Simulation summary

Compound & Space group & System & Method & Result \\
\hline
TaNbCu3Al3 & P4mm & biaxially strained by +1.5% in the (001) plane & PET-OMAD-S (machine-learned potential) & energy relative to the unstrained cell 4.416 meV/atom; mean in-plane stress, positive in tension 3.165 GPa \\
ordered Mg$_{0.5}$Cd$_{0.25}$Zn$_{0.25}$Te & P$\bar{4}$m2, No. 115 & +3% biaxial strain in the (110) plane, other dimensions held & PET-OMAD-S (machine-learned potential) & energy relative to the unstrained cell 14.28 meV/atom; mean in-plane stress, positive in tension 2.227 GPa \\
MgCd2S3 & P-3m1 & +1.5% biaxial strain in the (0001) plane & PET-MAD-S 1.6 (machine-learned potential) & energy relative to the unstrained cell 3.854 meV/atom; mean in-plane stress, positive in tension 2.086 GPa \\
ordered In$_{0.5}$Ga$_{0.25}$Al$_{0.25}$P & Cm, No. 8 & -3.6% biaxial strain in the (100) plane & LDA & energy relative to the unstrained cell 32.50 meV/atom; mean in-plane stress, positive in tension -6.641 GPa \\
Cu$_3$Sc$_3$SiSe$_8$ & P$\bar{4}$, No. 81 & -3.6% biaxial strain in the (001) plane, other dimensions held & r²SCAN & energy relative to the unstrained cell 21.79 meV/atom; mean in-plane stress, positive in tension -4.241 GPa \\
Zn$_2$SiO$_4$-III & Pnma, No. 62 & +1% biaxial strain in the (010) plane, other dimensions held & rigid-ion Morse (force field) & energy relative to the unstrained cell 1.387 meV/atom; mean in-plane stress, positive in tension 1.813 GPa \\
MgYAuGa & F$\bar{4}$3m, No. 216 & +2% uniaxial strain along [110] & MACE-MPA-0 (machine-learned potential) & energy relative to the unstrained cell 1.924 meV/atom; uniaxial stress, positive in tension 1.475 GPa \\
BaMgS$_2$O$_8$ & R$\bar{3}$, No. 148 & -1.2% biaxial strain in the (10-10) plane & SevenNet-0+D3(BJ) (machine-learned potential) & energy relative to the unstrained cell 1.234 meV/atom; mean in-plane stress, positive in tension -1.314 GPa \\